Calculated properties

1. β-MoGe₂, silver replacing germanium (AgGe), substitution level 1/18: r2SCAN+SOC substitution energy 1.95 eV
2. Ge2As2Te5 (P-3m1), In substituting for Te (next to 3 As), 1 in 20: r2SCAN+rVV10 lattice constant a 4.115 Å, lattice constant c 16.69 Å, mean distance from the doped site to its 3 nearest neighbours 2.786 Å, change in volume per atom -1.219 %